DFT results

According to r²SCAN, against HSE06's band edges, a H_i center in Cu2ScSe3TeY [Pm] has a depth of the donor charge transition level from the CBM of 0.63 eV, a depth of the defect's deepest level from the nearer band edge of 0.49 eV, an acceptor charge transition level referenced to the VBM of 0.49 eV and a formation energy of H_i⁺ at the VBM of 1.28 eV.
At the r2SCAN level, As36Co10Cs2Fe2Na [P-3] shows a modulus of rigidity of 96 GPa and a Young's modulus of elasticity of 226 GPa.